First-principles data

1. molybdenum in #229, ordered Se-for-Mo substitution (1 per 16 Mo sites), neutral Mo15Se cell of symmetry Pm-3m, in tension along [100], other stresses relaxed: r2SCAN meta-GGA (remark: not checked against measurements; earlier instabilities weren't tested) ideal tensile strength (first maximum of the true stress) 25.0 GPa, engineering tensile strain at peak stress 13.3 %, ideal tensile strength change (σ_alloy − σ_host)/σ_host -20.7 %